{"formula": "LaPd4Sb2", "sg": "#136", "xc": "r²SCAN", "average volume per atom [Å³/atom]": 20.0}
{"formula": "BaSc2F8", "sg": "C2/m", "xc": "r²SCAN", "average volume per atom [Å³/atom]": 12.3}
{"formula": "AlCuSSe", "sg": "#24", "xc": "r2SCANh", "average volume per atom [Å³/atom]": 19.9}
{"formula": "copper(II) metavanadate (CuV2O6)", "sg": "#2", "xc": "PBEsol", "average volume per atom [Å³/atom]": 12.7}